Formula & Space group & Theory & Result \\
\hline
Al₄PSb₃ & Pmm2 & PET-OMAD-S (machine-learned potential) & formation energy -0.2 eV per atom \\
CoAg₂Cu₅ & P3m1 & DFT-PBE & magnetic moment 0.2 μB per atom \\